compound	space group	case	experiment	theory	remark	result
Sc2Hf3N4	P-3m1	-	-	PBEsol	-	energy of formation -1.83 eV/atom
spinel MgRh2O4	-	-	-	HSE06	-	net moment 0.00 μB/atom
BaCuBr3	Pnma	-	-	r²SCAN+rVV10	-	net moment 0.00 μB/atom
CdAs2	I4122	-	density 5.8 g/cm³ (tetragonal)	r²SCAN+rVV10	-	density 5.84 g/cm³; energy above competing phases -26 meV/atom; cohesive energy 2.61 eV/atom
Sc6AsSe5	C2/m	-	-	r2SCAN	-	net moment 0.00 μB/atom
K2PbO2(01-1) slab	P-1	-	-	r²SCAN+rVV10	-	semilocal electron affinity 1.45 eV; semilocal ionisation energy 3.62 eV
beta-InSe	P63/mmc	Pd interstitial defect	-	the study of a defect (r²SCAN+rVV10, against HSE06's band edges)	-	defect's formation energy in mid-gap, under the growth that favours it 0.90 eV; interstitial's formation energy in mid-gap, from its element 0.29 eV
TiO2-II	-	-	-	G0W0@r²SCAN, before the exciton	-	calculated band gap by G0W0, before the exciton 4.22 eV
Mn3Ni5	Cmmm	-	-	r2SCAN	-	largest atomic moment 3.59 μB; magnetisation 0.75 T; size of the spin polarisation at Fermi level 52 %; lead of parallel spins over the best other order -23 meV per magnetic atom
SrIr2B2	Fddd	(111) surface	-	r2SCAN	-	surface energy 1.30 J/m2
CeCu4Al	Cmmm	-	-	PBEsol	-	largest atomic moment 0.45 μB; magnetisation 0.07 T; size of the spin polarisation at Fermi level 39 %; lead of parallel spins over the best other order 4 meV per magnetic atom
SrLaZnRuO6	P21	(010) surface	-	r2SCAN	may be polar	surface energy 1.29 J/m2